| Formula | Case | Theory | Largest chlorine–vanadium–nitrogen bond angle [deg] |
|---|---|---|---|
| gaseous VCl3(NHMe)⁻ | triplet, anion of: trichloro(methylamido)vanadium | ωB97X-D3(BJ) | 112 |